At the r2SCAN+rVV10 level, a surface Ge atom (bonded to 3 Ge, and to N of the adsorbate; 0.5 Å below the adsorbate-free surface's top heavy atom) beside the adsorbed product of the step NH3 → NH2* + H* (NH3 dissociates at a bond to H) on bare Ge(100), with buckled dimers (p(2×2)) (coverage 0.78 per nm²) (remark: the product may have lower forms) shows a minimum bond distance r$_{min}$(Ge–Ge) of 2.45 Å, a maximum bond distance r$_{max}$(Ge–Ge) of 2.54 Å and a Ge–N bond length to the adsorbate of 1.85 Å.